First-principles data

According to r2SCAN+D4, silicon dioxide (SiO2) in #122 has a ΔEf of -3.04 eV/atom. As measured, SiO2 (phase not stated) has a formation enthalpy of -910 kJ/mol (298 K).
According to DFT-r2SCAN, KPd3BiS2 in #166 has a ΔEf of -0.50 eV/atom.
At the r2SCAN+rVV10 level, lead(II) squarate (PbC4O4) in #12 shows a ΔEf of -0.72 eV/atom.
At the r2SCAN+rVV10 level, Mn2ZnAs2 in #115 shows a ΔEf of -0.32 eV/atom.